Q: What does HSE give for NaTl2ScF6 [Fm-3m]?
A: The computed E_g^dir is 5.72 eV.

Experimentally, CaSnSiO5 (C2/c) has a density of 4.3 g/cm³ (malayaite).
Q: What does HSE give for monoclinic CaSnSiO5 [C2/c, no. 15]?
A: The computed E_g^dir is 5.46 eV, the ρ_calc is 4.50 g/cc and the formation energy with respect to competing phases is 3 meV/atom.